Simulation summary

the splitting of N₂H₄* into 2 NH₂* on the molybdenum (110) facet bearing an acetylacetonate (acac) adlayer of 2.3 ligands per nm² (1.75 nm² cell, acac: acetylacetonate) was studied in harmonic transition-state theory on r2SCAN+rVV10//rev-vdW-DF2 (remark: the same calculation in rev-vdW-DF2 missed its lab check on clean surfaces' barriers; the layer rearranges into a lower form than its reference; the layer has a lower arrangement that the search missed), where its log10 of the reverse reaction rate per site in s⁻¹ at unit coverages and 300 °C equals -13.9.

the reaction Co(CH3C(O)CC(CH3)O)(acac)2* → Co(acac)2* + CH3C(O)CC(CH3)O* on Co/Si-terminated CoSi2(110) (acac: acetylacetonate) was studied in harmonic transition-state theory on RPBE//rev-vdW-DF2 (remark: the surface itself rearranges; the barrier may be too low, as DFT didn't follow the whole path; the saddle is mainly another motion than the bond's breaking), where its log10 of the reverse reaction rate per site in s⁻¹ at unit coverages and 300 °C equals 5.9.

the reaction SiFI3* → SiFI2* + I* on Ni/Si-terminated NiSi(010) (axes b < a < c) was studied in harmonic transition-state theory on optB88-vdW//rev-vdW-DF2 (remark: the same calculation in rev-vdW-DF2 missed its lab check on barriers; it probably has a faster way to split; no saddle, as the path falls straight to the products; a reactant or product has no intact minimum), where its log10 of the reverse reaction rate per site in s⁻¹ at unit coverages and 300 °C equals 3.7.

Ta(NH)Cl₄* → TaCl₄* + NH* on the N-terminated ε-TaN(101̄1) surface was studied in harmonic transition-state theory on rev-vdW-DF2 (remark: this method missed its lab check on barriers; the saddle has no imaginary mode on a rigid slab; the barrier may be too low, as DFT didn't follow the whole path), where its log10 of the reverse reaction rate per site in s⁻¹ at unit coverages and 300 °C equals -0.5.

the reaction RuCl4* → RuCl3* + Cl* on Ru/Si-terminated CsCl-type RuSi(110) precovered with 14.4 Si per nm² (0.97 nm² cell) was studied in harmonic transition-state theory on optB88-vdW//rev-vdW-DF2 (remark: the same calculation in rev-vdW-DF2 missed its lab check on clean surfaces' barriers; the surface itself rearranges; the layer rearranges into a higher form than its reference, and a lower one may exist; an adsorbed state may be short-lived; no saddle was found on the path; further bonds break past the saddle), where its log10 of the reverse reaction rate per site in s⁻¹ at unit coverages and 300 °C equals -27.3.

Within harmonic transition-state theory on r2SCAN+rVV10//rev-vdW-DF2, the reaction Ir(Cp)* → Ir(cyclo[CCHCHCHCH])* + H* on Ir(111) (remark: the same calculation in rev-vdW-DF2 missed its lab check on barriers; an adsorbate's ring lies on the surface, and has nearly left its metal) is found to have a log10 of the reverse reaction rate per site in s⁻¹ at unit coverages and 300 °C of 5.5.

Within harmonic transition-state theory on RPBE//rev-vdW-DF2, loss of one Br atom from adsorbed SiHBr₃ to the surface, forming SiHBr₂* and Br*, on Si-terminated Mo₅Si₃(110) is found to have a log10 of the reverse reaction rate per site in s⁻¹ at unit coverages and 300 °C of -6.9 and a reactive sticking coefficient at 300 °C (log10) of -11.4.

Within harmonic transition-state theory on optB88-vdW//rev-vdW-DF2, Si₂H₆* → SiH₃SiH₂* + H* on Ru(0001) precovered with 11.8 F/nm² (surface cell area 1.02 nm²) (remark: the same calculation in rev-vdW-DF2 missed its lab check on clean surfaces' barriers; an adsorbed state may be short-lived; the barrier may be too high, as the path starts above the reactants' lowest state; an earlier saddle may be higher) is found to have a log10 of the reverse reaction rate per site in s⁻¹ at unit coverages and 300 °C of 6.2.